Formula  Case  Theory  Remark  Calculated mean energy of the second-lowest minority-spin Si p level in the gap (above the valence band edge) [eV]  Calculated bottom of the second-lowest minority-spin Si p level in the gap (above the valence band edge) [eV]  Calculated top of the second-lowest minority-spin Si p level in the gap (above the valence band edge) [eV]  Filling of the second-lowest minority-spin Si p level in the gap [%]  Share on Si of the second-lowest minority-spin Si p level in the gap [%]
Si-doped cubic BN (F-43m) with 3.12% of the N sites substituted (2.7×10²¹ cm⁻³)  ordered doping, neutral 3m-symmetry centers, lattice parameters constrained to undoped r2SCAN values, excluding spin-orbit coupling  HSE06 on r2SCAN geometries  not checked against measurements; another form is close in energy, and other methods may prefer it  3.64  3.49  3.91  0.0  28